- hydroxyl-covered monoclinic HfO2(-111) with OH densities of 2.3 nm⁻² (terminal) and 2.3 nm⁻² (bridging), surface Hf atom (bonded to 6 O, and to O of the adsorbate; 1.9 Å below the adsorbate-free surface's top heavy atom) beside the adsorbed product of the step O-Hf(C5H5)(NMe2)2* + O3 → O-Hf(C5H5)(NMe2)(NMeCH2-OOOH)* (earlier: HfCp(NMe2)3 binds at O-H and loses NMe2 as HNMe2), at a coverage of 0.76/nm²: HSE06 ΔSCF on r2SCAN+rVV10 geometries (remark: its lab check passed, but had no case like this; its calibration, in a metal, may not carry over; the product may have lower forms; less sure for a transition metal in a compound) Hf 4f7/2 core-electron binding energy (CEBE) from the adsorbate-free substrate's vacuum level on a scale anchored to one measured line 21.41 eV